{"formula": "wurtzite BeO", "sg": "P63mc", "case": "vacancy of Be next to interstitial H, in its lowest form at each charge", "xc": "r2SCAN meta-GGA", "remark": "not checked against measurements", "lowest diagonal component of the elastic dipole tensor in its principal axes, for charge state +1 and a Fermi level at the valence band edge (positive if it swells the crystal) [eV]": 0.5, "middle principal elastic dipole moment at charge +1, Fermi level at VBM (sign convention: positive expands the crystal) [eV]": 3.5, "most positive principal value of the elastic dipole tensor for charge state +1, Fermi level pinned at the VBM (positive for an expansive defect) [eV]": 8.3}
{"formula": "rutile SnO2", "sg": "P42/mnm", "case": "As on Sn's site, in its lowest form at each charge", "xc": "DD-r2SCAN", "remark": "not checked against measurements", "lowest diagonal component of the elastic dipole tensor in its principal axes, for charge state +1 and a Fermi level at the valence band edge (positive if it swells the crystal) [eV]": -18.9, "middle principal elastic dipole moment at charge +1, Fermi level at VBM (sign convention: positive expands the crystal) [eV]": -17.5, "most positive principal value of the elastic dipole tensor for charge state +1, Fermi level pinned at the VBM (positive for an expansive defect) [eV]": -10.7}
{"formula": "zinc-blende SiC", "case": "nearest-neighbor v_C–v_C pair, charge-state-specific ground-state geometry", "xc": "DD-r2SCAN", "remark": "not checked against measurements", "lowest diagonal component of the elastic dipole tensor in its principal axes, for charge state +1 and a Fermi level at the valence band edge (positive if it swells the crystal) [eV]": -25.8, "middle principal elastic dipole moment at charge +1, Fermi level at VBM (sign convention: positive expands the crystal) [eV]": -1.9, "most positive principal value of the elastic dipole tensor for charge state +1, Fermi level pinned at the VBM (positive for an expansive defect) [eV]": 15.3}
{"formula": "ε-CoSi", "case": "Sc_Co", "xc": "r2SCAN meta-GGA", "remark": "not checked against measurements", "lowest principal elastic dipole moment (positive sign: defect expands the lattice) [eV]": 19.5, "intermediate principal elastic dipole component (sign convention: positive = expansive) [eV]": 19.5, "largest principal value of the elastic dipole tensor (positive for lattice expansion) [eV]": 24.9}
{"formula": "β-Ga2O3", "sg": "C2/m, #12", "case": "Cu_i, ground-state configuration along the migration path", "xc": "DFT (PBEsol)", "remark": "a rival form or path lies close; the supercell may bias an open shell's anisotropy; not checked against measurements", "lowest diagonal component of the elastic dipole tensor in its principal axes, for charge state +2 and a Fermi level at the valence band edge (positive if it swells the crystal) [eV]": 6.2, "middle principal elastic dipole moment at charge +2, Fermi level at VBM (sign convention: positive expands the crystal) [eV]": 13.0, "most positive principal value of the elastic dipole tensor for charge state +2, Fermi level pinned at the VBM (positive for an expansive defect) [eV]": 20.6}
{"formula": "monoclinic HfO2", "sg": "P21/c", "case": "interstitial N next to interstitial N, in its lowest form at each charge", "xc": "DD-r2SCAN", "remark": "not checked against measurements", "lowest diagonal component of the elastic dipole tensor in its principal axes, for charge state +2 and a Fermi level at the valence band edge (positive if it swells the crystal) [eV]": 10.9, "middle principal elastic dipole moment at charge +2, Fermi level at VBM (sign convention: positive expands the crystal) [eV]": 20.5, "most positive principal value of the elastic dipole tensor for charge state +2, Fermi level pinned at the VBM (positive for an expansive defect) [eV]": 27.2}
{"formula": "diamond cubic Si", "case": "nearest-neighbor Ge_Si–N_Si pair, charge-state-specific ground-state geometry", "xc": "r2SCAN meta-GGA", "lowest diagonal component of the elastic dipole tensor in its principal axes, for charge state +1 and a Fermi level at the valence band edge (positive if it swells the crystal) [eV]": -13.9, "middle principal elastic dipole moment at charge +1, Fermi level at VBM (sign convention: positive expands the crystal) [eV]": -13.9, "most positive principal value of the elastic dipole tensor for charge state +1, Fermi level pinned at the VBM (positive for an expansive defect) [eV]": -10.9}
{"formula": "B31 NiSi", "case": "Ru_Ni", "xc": "RPBE", "remark": "not checked against measurements", "lowest principal elastic dipole moment (positive sign: defect expands the lattice) [eV]": 2.2, "intermediate principal elastic dipole component (sign convention: positive = expansive) [eV]": 4.1, "largest principal value of the elastic dipole tensor (positive for lattice expansion) [eV]": 6.9}
{"formula": "α-Al2O3", "sg": "R-3c, #167", "case": "Ga_Al, charge-state-specific ground-state geometry", "xc": "HSE06 hybrid DFT", "remark": "the supercell may bias an open shell's anisotropy; not checked against measurements", "lowest diagonal component of the elastic dipole tensor in its principal axes, for charge state +1 and a Fermi level at the valence band edge (positive if it swells the crystal) [eV]": 4.8, "middle principal elastic dipole moment at charge +1, Fermi level at VBM (sign convention: positive expands the crystal) [eV]": 5.8, "most positive principal value of the elastic dipole tensor for charge state +1, Fermi level pinned at the VBM (positive for an expansive defect) [eV]": 11.0}
{"formula": "HfZrO4 (hafnium zirconium oxide)", "sg": "Pc, #7", "case": "N_i, atomically ordered alloy, minimum-energy site along the migration pathway", "xc": "DFT (PBEsol)", "remark": "a rival form or path lies close; not checked against measurements", "lowest diagonal component of the elastic dipole tensor in its principal axes, for charge state -3 and a Fermi level at the valence band edge (positive if it swells the crystal) [eV]": 3.2, "middle principal elastic dipole moment at charge -3, Fermi level at VBM (sign convention: positive expands the crystal) [eV]": 12.0, "most positive principal value of the elastic dipole tensor for charge state -3, Fermi level pinned at the VBM (positive for an expansive defect) [eV]": 24.4}
{"formula": "MgO", "sg": "Fm-3m", "case": "Mn on Mg's site, in its lowest form at each charge", "xc": "DD-r2SCAN", "remark": "the supercell may bias an open shell's anisotropy; not checked against measurements", "lowest diagonal component of the elastic dipole tensor in its principal axes, for charge state +1 and a Fermi level at the valence band edge (positive if it swells the crystal) [eV]": -1.2, "middle principal elastic dipole moment at charge +1, Fermi level at VBM (sign convention: positive expands the crystal) [eV]": -1.2, "most positive principal value of the elastic dipole tensor for charge state +1, Fermi level pinned at the VBM (positive for an expansive defect) [eV]": 4.6}
{"formula": "β-Si3N4", "sg": "P6_3/m, #176", "case": "P_i, ground-state configuration along the migration path", "xc": "DD-r2SCAN", "remark": "a rival form or path lies close; not checked against measurements", "lowest diagonal component of the elastic dipole tensor in its principal axes, for charge state +1 and a Fermi level at the valence band edge (positive if it swells the crystal) [eV]": 2.8, "middle principal elastic dipole moment at charge +1, Fermi level at VBM (sign convention: positive expands the crystal) [eV]": 4.6, "most positive principal value of the elastic dipole tensor for charge state +1, Fermi level pinned at the VBM (positive for an expansive defect) [eV]": 15.7}